{"formula": "aminated m-HfO2(001) with 3.8 bridging NH2/nm² and 3.8 bridging OH/nm²", "case": "O atom (bonded to H and C, and to Hf of the surface; accepting an H bond from N, donating an H bond to O) of intact adsorbed MeOH, coverage 0.95 per nm²", "xc": "PBEsol ΔSCF on r²SCAN+rVV10 geometries", "remark": "not checked against measurements; the surface is metastable, as it has a lower form", "O 1s core-level shift relative to O bonded to H and C in gas-phase methanol [eV]": -1.04}
{"formula": "Ga-Zn-O in the amorphous phase (Ga:Zn at. ratio 1:5)", "case": "O atom (bonded to 1 Ga and 3 Zn; 2.81 Å from the defect) at an O vacancy with one H 2.4 Å away (charge -1; as H on metal; the missing O was bonded to 4 Zn; the metals nearest to the vacant site are Zn at 1.6 Å, Zn at 1.6 Å, Zn at 1.8 Å, Zn at 2.3 Å and Zn at 3.2 Å)", "xc": "DFT (r2SCAN)", "remark": "not checked against measurements; a learned potential made the glass; the structure isn't a minimum in HSE06; it may ionize in a larger cell; metals trap two of the electrons, and in HSE06 such forms are almost never as stable as charge +1; without the cell's charged background, about 0.2 eV higher per unit of positive charge; with the core hole its sign may differ", "initial-state contribution to the O 1s binding energy shift from the average over O atoms in the defect-free film [eV]": -0.32, "O 1s BE shift (initial state only, same atom, defective minus pristine) [eV]": 0.06}